Simulation summary

The (1 0 0) surface of dirubidium tetrathiomolybdate (Pnma, No. 62) (S termination above Rb) was studied in r²SCAN+rVV10, where its surface energy per unit area equals 0.28 J/m2.
The (1 0 1) surface of LaMg4Pd (Pmma, No. 51) (half a layer of Mg termination above La) was studied in r²SCAN, where its surface energy per unit area equals 0.91 J/m2.
Within r²SCAN, the (1 1 0) surface of B20 rhodium monosilicide (Si termination above RhSi) is found to have a surface energy per unit area of 1.63 J/m2.
Within r²SCAN, the (2 1 0) surface of cubic perovskite strontium cobaltate (half a layer of SrO termination above CoO2) is found to have a surface energy per unit area of 0.98 J/m2.
The (2 0 -1) surface of yttrium oxyorthogermanate (C2/c, No. 15) (O termination above O) was studied in r²SCAN, where its surface energy per unit area equals 1.04 J/m2.
The (021) surface of CdC10N2H8I2 (Cmmm) (ending in 4 H over C4I) was studied in r²SCAN+rVV10, where its surface energy per unit area equals 0.16 J/m2.
The (0 1 0) surface of hafnium titanate (P2/c, No. 13) (2 O termination above Hf) was studied in r²SCAN, where its surface energy per unit area equals 0.78 J/m2.
The (210) surface of NdN (Fm-3m) (ending in half a plane of NdN over NdN) was studied in r²SCAN, where its surface energy per unit area equals 1.38 J/m2.
Within r²SCAN, the (0 0 1) surface of As2Ba2Mn2O (C2/m, No. 12) (Ba termination above As) is found to have a surface energy per unit area of 0.48 J/m2.
Within r²SCAN, the (011) surface of Mg5In6Sn (Immm) (ending in half a plane of Sn over In) is found to have a surface energy per unit area of 0.56 J/m2.
Within r²SCAN+U, the (1 0 0) surface of dittmarite-type KNiPO4·H2O (O termination above H) is found to have a surface energy per unit area of 0.60 J/m2.
The (1 1 1) surface of rock salt lanthanum monoarsenide (half a layer of As termination above La) was studied in r²SCAN+rVV10, where its surface energy per unit area equals 1.67 J/m2.
The (0 1 1) surface of BiGe4Te5 (Immm, No. 71) (half a layer of Te termination above Ge, Te and Ge) was studied in r²SCAN+rVV10, where its surface energy per unit area equals 0.28 J/m2.
The (0 0 1) surface of B2BaMg2O6 (P-1, No. 2) (half a layer of Ba termination above O) was studied in r²SCAN, where its surface energy per unit area equals 0.64 J/m2.
The (10-11) surface of BaGe7P12 (R-3, No. 148) (half a layer of Ba termination above Ge) was studied in r²SCAN, where its surface energy per unit area equals 0.68 J/m2.
Within r²SCAN, the (0 0 1) surface of orthorhombic perovskite calcium zirconium trioxide (2 O termination above O) is found to have a surface energy per unit area of 1.32 J/m2.
Within r²SCAN, the (1 1 0) surface of Al7Sr8 (P213, No. 198) (Sr (out of SrAl) termination above Sr, Al (out of SrAl) and Sr) is found to have a surface energy per unit area of 0.67 J/m2.
Within r²SCAN, the (0 1 0) surface of Ba4GaO (P21/m, No. 11) (Ba termination above Ba2GaO) is found to have a surface energy per unit area of 0.33 J/m2.
The (100) surface of Ga2Te5 (I4/m) (ending in Te over Te and Ga2Te) was studied in r²SCAN+rVV10, where its surface energy per unit area equals 0.33 J/m2.
Within r²SCAN, the (1 3 1) surface of C5Hf6O (C2/m, No. 12) (C5Hf6O termination above C5Hf6O) is found to have a surface energy per unit area of 1.80 J/m2.
Within r²SCAN, the (10-1) surface of PdAuSe4 (P2/m) (ending in half a plane of Pd over Se) is found to have a surface energy per unit area of 0.35 J/m2.
The (01-12) surface of Ba4BiO6 (R-3c, No. 167) (half a layer of Bi termination above O) was studied in r²SCAN, where its surface energy per unit area equals 0.58 J/m2.
Within r²SCAN, the (001) surface of La4ZnGa3 (I4/mmm) (ending in half a plane of ZnGa over 2 La) is found to have a surface energy per unit area of 1.08 J/m2.
Within r²SCAN+U, the (01-12) surface of Sr3Mn2O8 (R-3m) (ending in O over Sr, O and Mn) is found to have a surface energy per unit area of 0.77 J/m2.
Within r²SCAN, the (11-20) surface of O12WY6 (R-3, No. 148) (Y termination above O) is found to have a surface energy per unit area of 1.31 J/m2.
The (1 1 0) surface of CaNiPt (Imma, No. 74) (half a layer of Ca termination above NiPt) was studied in r²SCAN, where its surface energy per unit area equals 1.39 J/m2.
Within r²SCAN, the (1 0 1) surface of As2Mn2Sr (I4/mmm, No. 139) (As termination above Mn) is found to have a surface energy per unit area of 0.86 J/m2.
Within r²SCAN, the (101) surface of FePd3Pt4 (I4/mmm) (ending in half a plane of Fe over Pt) is found to have a surface energy per unit area of 2.13 J/m2.
Within r²SCAN, the (1 1 0) surface of GeMn2V (Fm-3m, No. 225) (GeMn2V termination above GeMn2V) is found to have a surface energy per unit area of 1.49 J/m2.
Within r²SCAN, the (1 0 5) surface of Ba4Bi3O10 (I4/mmm, No. 139) (half a layer of Ba2O termination above O) is found to have a surface energy per unit area of 0.64 J/m2.
The (1 0 1) surface of Al2SnTe (I-42d, No. 122) (half a layer of Al termination above Te) was studied in r²SCAN+rVV10, where its surface energy per unit area equals 0.75 J/m2.
The (1 0 0) surface of Ni4P4Ta5 (I4/m, No. 87) (half a layer of Ta termination above P) was studied in r²SCAN, where its surface energy per unit area equals 2.65 J/m2.